{"formula": "Nb2W2S5TeSe2", "sg": "Pm", "case": "+2.25% shear strain between [010] and [100]", "xc": "GFN1-xTB (tight binding)", "remark": "doubtful: it relaxed to a cell whose proportions differ from the given one's by over 8%", "mean density of states in a window of roughly ±0.4 eV centred on EF [states/eV per atom]": 0.454, "E_strained − E_unstrained [meV per atom]": 1.282, "σ_shear [GPa]": 1.071}
{"formula": "Nb₂Mo₂Se₅Te₃", "sg": "Pm, No. 6", "xc": "PBE+D3(BJ)", "mean density of states in a window of roughly ±0.4 eV centred on EF [states/eV per atom]": 0.433}
{"formula": "NbMo2ReS8", "sg": "P-6m2", "case": "-1.6% biaxial strain in the (0001) plane", "xc": "PBE+D3(BJ)", "mean density of states in a window of roughly ±0.4 eV centred on EF [states/eV per atom]": 0.399, "spin polarisation near the Fermi level [%]": 10.17, "E_strained − E_unstrained [meV per atom]": 6.731, "average of the two in-plane principal stresses (tension taken as positive) [GPa]": -3.507}
{"formula": "Cu₃Au₂Ag₃Sn₄", "sg": "P2/m, No. 10", "xc": "PBE", "mean density of states in a window of roughly ±0.4 eV centred on EF [states/eV per atom]": 0.360}
{"formula": "MoCo", "sg": "R-3m", "case": "+1.5% biaxial strain in the (0001) plane", "xc": "PBE", "mean density of states in a window of roughly ±0.4 eV centred on EF [states/eV per atom]": 1.167, "maximum site-projected spin moment [μ_B]": 1.014, "E_strained − E_unstrained [meV per atom]": 9.478, "average of the two in-plane principal stresses (tension taken as positive) [GPa]": 6.986}
{"formula": "FeZnAsCl", "sg": "Cm, No. 8", "case": "-1.2% biaxial strain in the (001) plane", "xc": "LDA", "remark": "doubtful", "mean density of states in a window of roughly ±0.4 eV centred on EF [states/eV per atom]": 0.938}
{"formula": "TaNBr", "sg": "P-3m1, No. 164", "case": "+4.5% biaxial strain in the (0001) plane, other dimensions held", "xc": "PBE+D3(BJ)", "mean density of states in a window of roughly ±0.4 eV centred on EF [states/eV per atom]": 0.560, "E_strained − E_unstrained [meV per atom]": 67.63, "average of the two in-plane principal stresses (tension taken as positive) [GPa]": 12.58}
{"formula": "C14 ScRu₂", "xc": "r²SCAN", "mean density of states in a window of roughly ±0.4 eV centred on EF [states/eV per atom]": 0.965}
{"formula": "Mg₁₀GeBi", "sg": "C2, No. 5", "case": "+0.8% biaxial strain in the (001) plane", "xc": "AM05", "mean density of states in a window of roughly ±0.4 eV centred on EF [states/eV per atom]": 0.437, "average of the two in-plane principal stresses (tension taken as positive) [GPa]": 0.487}
{"formula": "Cu₆SbAsS₈", "sg": "Pm, No. 6", "case": "+2.4% biaxial strain in the (100) plane", "xc": "rSCAN", "mean density of states in a window of roughly ±0.4 eV centred on EF [states/eV per atom]": 0.305}
{"formula": "VO₂", "sg": "Pmc2₁, No. 26", "case": "+3% biaxial strain in the (001) plane", "xc": "LDA", "remark": "not the ground state", "mean density of states in a window of roughly ±0.4 eV centred on EF [states/eV per atom]": 0.850, "maximum site-projected spin moment [μ_B]": 0.809}
{"formula": "BaSrHf₂Pt₄Bi₄", "sg": "R3m, No. 160", "xc": "PBEsol", "remark": "doubtful", "mean density of states in a window of roughly ±0.4 eV centred on EF [states/eV per atom]": 0.279}